Within hybrid DFT (HSE06), Pt in an interstitial position (Pt_i) in 4H-SiC (4H polytype, charge +1, spin 1/2, about C1 symmetry, nucleus: C with 3 Si at 1.79 to 2.17 Å and 1 Pt at 1.93 Å, with the most spin) is found to have an isotropic ¹³C hyperfine coupling a of 80.4 MHz, an axial ¹³C hyperfine coupling b (A∥ = a + 2b) of 46.4 MHz, a net spin on the atom (in its Voronoi cell) of 0.500 electrons, a net s spin on the atom (in its PAW sphere) of 0.020 electrons and a net p spin on the atom (in its PAW sphere) of 0.259 electrons.
O on C's site next to Sn on C's site in C in Fd-3m (charge +1, spin 1/2, about Cs symmetry, nucleus: C with 3 C at 1.49 to 1.51 Å, with the most spin) was studied in PBEsol on HSE06 geometries, where its isotropic ¹³C hyperfine coupling a equals 82.6 MHz, its axial ¹³C hyperfine coupling b (A∥ = a + 2b) equals 63.3 MHz and its net spin on the atom (in its Voronoi cell) equals 0.541 electrons.